First-principles data

| Formula | Symmetry | Case | Method | Remark | Integrated p spin density inside the atomic PAW sphere [electrons] |
|---|---|---|---|---|---|
| theta-Al2O3 | C2/m | Si on Al's site, charge 0, spin 1/2, on the Al site with 4 O at a mean 1.77 Å, about C1 symmetry, nucleus: O with 1 Si at 1.69 Å and 2 Al at 1.88 to 1.92 Å, 1.69 Å from the atom with the most spin | HSE06 | this charge is never the stable one | 0.041 |
| bixbyite indium oxide | #206 | Ga–F defect pair (Ga(In)–Fᵢ), charge 0, spin 1/2, on the In site with 6 O at a mean 2.18 Å, about C1 symmetry, nucleus: O with 1 Ga at 1.95 Å and 2 In at 2.24 to 2.32 Å, with the most spin | HSE06 | - | 0.692 |
| rutile germanium dioxide | #136 | Si–vacancy defect pair (Si(Ge)–V(O)), charge +1, spin 1/2, about C2v symmetry, nucleus: O with 1 Si at 1.76 Å and 2 Ge at 1.91 to 1.98 Å, 3.37 Å from the atom with the most spin, mean of 4 alike | HSE06 | this charge is never the stable one | 0.006 |
| baddeleyite (zirconia) | - | Cl–Ga defect pair (Cl(O)–Ga(Zr)), charge +1, spin 1/2, on the O site with 3 Zr at a mean 2.09 Å, about C1 symmetry, nucleus: O with 3 Zr at 2.10 to 2.18 Å and 1 O at 2.26 Å, 2.26 Å from the atom with the most spin | HSE06 | this charge is never the stable one | 0.265 |
| ZrSiO4 | I41/amd | N on O's site next to P on Si's site, charge +1, spin 1/2, about Cs symmetry, nucleus: O with 1 P at 1.54 Å and 2 Zr at 2.24 to 2.37 Å, 2.65 Å from the atom with the most spin, mean of 2 alike | HSE06 | - | 0.024 |
| diamond (carbon) | - | Be–Si defect pair (Be(C)–Si(C)), charge -1, spin 1/2, about C3v symmetry, nucleus: Be with 3 C at 1.61 Å and 1 Si at 1.86 Å, part of the defect, 1.86 Å from the atom with the most spin | HSE06 | - | 0.158 |
| hafnium silicate | #141 | La–Ti defect pair (La(Hf)–Ti(Hf)), charge +1, spin 1, about C1 symmetry, nucleus: O with 1 Si at 1.65 Å and 2 Hf at 2.15 to 2.30 Å, 2.23 Å from the atom with the most spin | HSE06 | - | 0.260 |
| beta-gallium oxide | #12 | Ca–Li defect pair (Ca(Ga)–Liᵢ), charge +1, spin 1/2, on the Ga site with 6 O at a mean 2.00 Å, about C1 symmetry, nucleus: O with 2 Ga at 1.91 to 2.07 Å and 1 Ca at 2.31 Å, with the most spin | HSE06 | - | 0.676 |